Calculated properties

Formula, Space group, System, Functional, Result
monoclinic TiRbSe2, C2/c, "(0 0 1)-oriented surface, thickness t = 5.5 Å", DFT-HSE06, electron affinity 3.50 eV
hexagonal Sn2CdMgK4, P-6m2, "(11-20)-oriented surface, thickness t = 5.2 Å", HSE12s, calculated smallest direct gap 0.539 eV